## substitutional Ru replacing one Si atom at a depth of 5.1 Å beneath the Si-terminated C49-TiSi2(021) surface, a shortest, c intermediate, b longest axis
BEEF-vdW on rescaled rev-vdW-DF2 geometries results
remark: the same calculation in rev-vdW-DF2 missed its lab check on pure metals; the real surface would probably be partly covered by its own adatoms
energy to replace one silicon atom with ruthenium using the elemental solids as reservoirs: 0.77 eV

## bixbyite In2O3(111), hydroxylated, bridging OH at 3.4 per nm², etch step *In + *OH + HF(g) + NH3(g) → *In-F + H2O(g) + NH3(g) (HF turning OH into H2O, with NH3 as the proton's relay), cell area 1.78 nm²
r2SCAN+rVV10 results
Δμ per cell along the outward normal (final minus initial surface, any gaseous product removed): -0.11 e Å

## Ta diffusion along the coincidence interface of Rh(111) with O-terminated α-quartz SiO2(0001), matched at 13:4 surface cells, rotated by 13.9°, SiO2 strained by -1.5% and -1.5%
r²SCAN results
remark: this method missed its lab check; an idealized interface; metastable, as the host can rebuild around the defect
segregation energy relative to the most stable site in bulk Rh (negative = favourable): -2.38 eV

## Si-Si bond cleavage in SiF3-SiH2OH (a cluster model of silicon) by F⁻ in aqueous solution, plus 3 explicit H2O, etchant conc. 1 M, proceeding associatively
ωB97M-V/SMD//B3LYP-D4 results
remark: this method missed its lab check
relative electronic energy of the product complex (separated reactants set to zero): -226.4 kJ mol⁻¹

## La interstitial in a-Zr41Si11N48, geometry-optimized from the largest cavities, site average
r²SCAN results
remark: this method missed its lab check; a learned potential made the glass; other atoms move most in some hops; an estimate, as the glass settled further at some sites; single hops understate the barrier to diffusion
dissolution energy at the saddle point of the lowest-barrier hop, relative to bulk La: 1.70 eV

## one B atom on defective freestanding ML 1H-WS2 (single S vacancy in the top plane)
RPBE-D3(0) on r2SCAN+rVV10 geometries results
remark: r2SCAN+rVV10 missed the one such barrier measured; bonds of the sheet break open; only between two bound sites, not for getting free; partly strain, at r2SCAN+rVV10's lattice constant
permeation barrier from above, referenced to the landing site: 2.96 eV
penetration barrier from the lower side, relative to the initially adsorbed state: 1.13 eV

## 2H-molybdenum(IV) telluride (P63/mmc), Zn-for-Mo substitution (ZnMo)
DD-RSH-CAM results
remark: this charge state isn't settled
Zn–Te nearest-neighbour bond length for charge +1: 2.70 Å
magnitude of the Zn displacement from its lattice site for defect charge +1: 1.00 Å
Zn–Te nearest-neighbour bond length for charge 0: 2.68 Å
magnitude of the Zn displacement from its lattice site for defect charge 0: 1.02 Å
Zn–Te nearest-neighbour bond length for charge -1: 2.73 Å
magnitude of the Zn displacement from its lattice site for defect charge -1: 0.32 Å

## 3C-gallium monophosphide, Si-for-Ga substitution next to a vacancy on the P sublattice (SiGa–VP), charge +1, spin 1/2, about Cs symmetry, nucleus: P with 4 Ga at 2.35 to 2.38 Å, 5.89 Å from the atom with the most spin, mean of 2 alike
DD-PBE0 on HSE06 geometries results
remark: this charge is never the stable one; the isotropic part lacks core polarization
isotropic ³¹P hyperfine coupling constant: 76.9 MHz
b(³¹P) (A∥ = a + 2b): 14.2 MHz

## the aqueous cleavage of the Ta-O bond of TaO(OH)2-OTaO(OH)2 (a cluster model of Ta2O5) by HF with H3O⁺, 3 further explicit waters, etchant at 1 mol/L, its parts already together, a path on which the metal first binds the new group
r2SCAN-D4/SMD//B3LYP-D4 results
remark: this method missed its lab check; includes the metal's uptake of water; the metal may hold too few waters; forms with a further bridge, which can be much lower, were left out
free energy of the pre-reaction complex with respect to the isolated reactants at 25 °C: -108.5 kJ mol⁻¹

## the reaction Ni(EtCp)* + H* → Ni* + EtCpH* on Al-terminated Ni2Al3(10-11), EtCpH: 1-ethylcyclopentadiene
optB88-vdW//rev-vdW-DF2 results
remark: the same calculation in rev-vdW-DF2 missed its lab check; the surface itself rearranges; the saddle is only one stage's, and another may be higher; DFT didn't follow the whole path
E_TS − E_IS, with the reactants adsorbed separately as the initial state: 2.74 eV

## ruthenia (RuO2) (P42/mnm), P interstitial (P_i), most stable site, P next to 3 O, host Ru displaced off the lattice sites, P taken from PH3 with release of H2
r2SCAN+rVV10 on rescaled r2SCAN geometries results
remark: not checked against measurements; run without spin, though r2SCAN would give the crystal moments
heat of solution without zero-point correction: -0.23 eV
solution energy E_sol with r²SCAN ZPE: -0.35 eV

## monoclinic ZrO2 (P21/c), Ge on Zr's site next to Si on Zr's site, charge -2
r²SCAN results
Bader charge of one O atom 0.5 Å from the defect center: -1.50 e
Bader charge of one O atom 2.5 Å from the defect center: -1.31 e
Bader charge of one Zr atom 2.6 Å from the defect center: 2.64 e
Bader charge of one O atom 2.7 Å from the defect center: -1.51 e
average net Bader charge of 2 oxygen atoms at a distance of 2.8 Å from the defect centre: -1.31 e
Bader charge of one O atom 2.9 Å from the defect center: -1.49 e